{"formula": "CaAl2HfO6", "sg": "Imm2", "case": "on the lattice of SrAl2HfO6", "xc": "GGA-PBE", "mean nearest-neighbor separation [Å]": 1.971, "mean bond length between the Ca site and its 5 nearest neighbours [Å]": 2.393}
{"formula": "Sn3V2O8", "case": "2D sheet, under an in-plane biaxial strain of +1.2%", "xc": "GGA-PBE", "mean nearest-neighbor separation [Å]": 1.823, "out-of-plane distance between the outermost atoms [Å]": 4.914, "d_min(O–first shell) [Å]": 1.713, "distance from oxygen to the furthest atom in its first coordination sphere [Å]": 1.767}
{"formula": "PI3", "sg": "R-3", "case": "at 8 GPa", "xc": "r²SCAN+D3(BJ)", "remark": "doubtful", "mean nearest-neighbor separation [Å]": 2.625, "d_min(I–first shell) [Å]": 2.625, "distance from iodine to the furthest atom in its first coordination sphere [Å]": 2.625}
{"formula": "HfTiSi2", "sg": "P2_1/m", "case": "uniaxial [001] strain of -2.4%, laterally clamped", "xc": "GGA-PBEsol", "mean nearest-neighbor separation [Å]": 2.505, "d_min(Ti–first shell) [Å]": 2.556, "distance from titanium to the furthest atom in its first coordination sphere [Å]": 2.800}
{"formula": "Ba3P6N8O6", "sg": "P-3", "case": "+1.5% shear, axes [1-100] and [11-20]", "xc": "GGA-PBEsol", "mean nearest-neighbor separation [Å]": 1.730, "d_min(P–first shell) [Å]": 1.537, "distance from phosphorus to the furthest atom in its first coordination sphere [Å]": 1.735}
{"formula": "SnGeSi4N8", "sg": "Pm", "case": "uniaxial [001] strain of +3%, laterally clamped", "xc": "GGA-PBEsol", "mean nearest-neighbor separation [Å]": 1.776, "d_min(N–first shell) [Å]": 1.710, "distance from nitrogen to the furthest atom in its first coordination sphere [Å]": 2.017}
{"formula": "TaSiC2", "sg": "P63mc", "case": "-2.25% uniaxial strain along [1-100], other dimensions held", "xc": "GGA-PBEsol", "mean nearest-neighbor separation [Å]": 1.934, "d_min(Ta–first shell) [Å]": 2.026, "distance from tantalum to the furthest atom in its first coordination sphere [Å]": 2.148}
{"formula": "Hg3Cd", "sg": "P6_3/mmc", "case": "same cell size and shape as Ag3Cd", "xc": "GGA-PBE", "mean nearest-neighbor separation [Å]": 2.947, "mean bond length between the Hg site and its 12 nearest neighbours [Å]": 2.968}
{"formula": "TaNbW2Mo2", "sg": "Amm2", "case": "(100)-plane biaxial strain: +1.6%, cell clamped out of plane", "xc": "GGA-PBEsol", "mean nearest-neighbor separation [Å]": 2.739, "d_min(Mo–first shell) [Å]": 2.713, "distance from molybdenum to the furthest atom in its first coordination sphere [Å]": 3.262}
{"formula": "Ge2SbGaTe5", "sg": "P3m1", "case": "(0001)-plane biaxial strain: +1.5%, cell clamped out of plane", "xc": "rev-vdW-DF2", "mean nearest-neighbor separation [Å]": 2.949, "d_min(Sb–first shell) [Å]": 3.019, "distance from antimony to the furthest atom in its first coordination sphere [Å]": 3.205}
{"formula": "NaAsF6", "sg": "Fm-3m", "xc": "GGA-PBEsol", "remark": "doubtful", "mean nearest-neighbor separation [Å]": 1.823, "lattice parameter a [Å]": 8.090}
{"formula": "CoPt2NiSi4", "sg": "Pm", "case": "(001)-plane biaxial strain: +1.5%, cell clamped out of plane", "xc": "GGA-PBE", "mean nearest-neighbor separation [Å]": 2.343, "d_min(Co–first shell) [Å]": 2.301, "distance from cobalt to the furthest atom in its first coordination sphere [Å]": 2.863}
{"formula": "zinc-blende CdTe", "sg": "F-43m", "case": "+3.6% uniaxial strain along [001], other dimensions held", "xc": "GGA-PBEsol", "mean nearest-neighbor separation [Å]": 2.836, "d_min(Te–first shell) [Å]": 2.836, "distance from tellurium to the furthest atom in its first coordination sphere [Å]": 2.836}
{"formula": "V2O5", "case": "2D sheet, uniaxially strained by +2.4% along a shortest lattice vector, transverse dimensions unchanged", "xc": "GGA-PBE", "mean nearest-neighbor separation [Å]": 1.708, "out-of-plane distance between the outermost atoms [Å]": 4.381, "d_min(O–first shell) [Å]": 1.577, "distance from oxygen to the furthest atom in its first coordination sphere [Å]": 2.001}
{"formula": "Cd3Mn2Te5", "sg": "R-3m", "case": "uniaxial [11-20] strain of +2.25%, laterally clamped", "xc": "GGA-PBEsol", "remark": "not the ground state", "mean nearest-neighbor separation [Å]": 2.885, "d_min(Cd–first shell) [Å]": 2.928, "distance from cadmium to the furthest atom in its first coordination sphere [Å]": 3.138}
{"formula": "Co2Ni2SiGe", "sg": "Pm", "case": "uniaxial [001] strain of +1.5%, laterally clamped", "xc": "GGA-PBEsol", "mean nearest-neighbor separation [Å]": 2.316, "d_min(Co–first shell) [Å]": 2.255, "distance from cobalt to the furthest atom in its first coordination sphere [Å]": 2.795}
{"formula": "Cs2Sn2Cl3Br3", "sg": "Pmm2", "case": "(001)-plane biaxial strain: +2.4%, cell clamped out of plane", "xc": "r2SCAN meta-GGA", "mean nearest-neighbor separation [Å]": 2.950, "d_min(Br–first shell) [Å]": 2.754, "distance from bromine to the furthest atom in its first coordination sphere [Å]": 3.212}
{"formula": "InGaMgO4", "sg": "R3m", "case": "+3.6% shear, axes [1-100] and [0001]", "xc": "DFT-LDA", "mean nearest-neighbor separation [Å]": 1.961, "d_min(Mg–first shell) [Å]": 1.953, "distance from magnesium to the furthest atom in its first coordination sphere [Å]": 1.973}
{"formula": "Hf3Zr2N5", "sg": "R-3m", "case": "uniaxial [010] strain of +3%, laterally clamped", "xc": "GGA-PBE", "mean nearest-neighbor separation [Å]": 2.265, "d_min(Hf–first shell) [Å]": 2.246, "distance from hafnium to the furthest atom in its first coordination sphere [Å]": 2.312}
{"formula": "NaBSe2", "sg": "Pmc2_1", "case": "same cell size and shape as NaBS2", "xc": "GGA-PBE", "mean nearest-neighbor separation [Å]": 2.138, "Se-site bond distance averaged over the first neighbor shell [Å]": 1.953}
{"formula": "B2 MgSc", "sg": "Pm-3m", "case": "+2% uniaxial strain along [110], other dimensions held", "xc": "r2SCAN meta-GGA", "mean nearest-neighbor separation [Å]": 3.116, "d_min(Sc–first shell) [Å]": 3.116, "distance from scandium to the furthest atom in its first coordination sphere [Å]": 3.158}
{"formula": "IrPd3Si4", "sg": "Pm", "case": "uniaxial [001] strain of +3%, laterally clamped", "xc": "GGA-PBE", "mean nearest-neighbor separation [Å]": 2.449, "d_min(Pd–first shell) [Å]": 2.434, "distance from palladium to the furthest atom in its first coordination sphere [Å]": 3.031}
{"formula": "Sn8SSe7", "sg": "Cm", "case": "same cell size and shape as Ge8SSe7", "xc": "rev-vdW-DF2", "mean nearest-neighbor separation [Å]": 2.694, "mean bond length between the Sn site and its 3 nearest neighbours [Å]": 2.728}
{"formula": "TiAl", "sg": "P4/nmm", "case": "uniaxial [110] strain of +3%, laterally clamped", "xc": "GGA-PBEsol", "mean nearest-neighbor separation [Å]": 2.753, "d_min(Ti–first shell) [Å]": 2.753, "distance from titanium to the furthest atom in its first coordination sphere [Å]": 2.973}